First-principles data

| Formula | Symmetry | Method | Shear modulus [GPa] | Tensile modulus [GPa] | ν | Crystal density [g cm⁻³] | Hydrostatic bulk modulus [GPa] | Ranganathan–Ostoja-Starzewski anisotropy index |
|---|---|---|---|---|---|---|---|---|
| IrPd3Ge4 | Pm | DFT-r2SCAN | 63.5 | 167 | 0.32 | 10.4 | 151 | 0.70 |